compound	symmetry	case	theory	remark	adsorption energy per F atom relative to ½ F2 (negative = bound, no ZPE) [eV]
AsNb	I41md, tetragonal	free-standing 0.68 nm thick (112) film, thickness: 6 atomic layers, termination: asymmetric (Nb on top), adsorbate: F (ordered, top side only), coverage: 3.2 atoms/nm²	PBEsol on rescaled r²SCAN geometries	not checked against measurements	-4.76